[r2SCAN meta-GGA] ordered Ta0.0625Nb0.9375 [#65], neutral Ta(Nb) (site 2 of 7), calculated in a cell of 32 atoms: mean outward displacement of first-shell atoms from the defect site = 0.007 Å, largest displacement of a host atom = 0.023 Å